DFT results

formula  symmetry  functional  lattice constant a [Å]  experiment
half-Heusler TiCoSb  F-43m  RPBE  5.937  a = 5.872 Å (MgAgAs type (half-Heusler))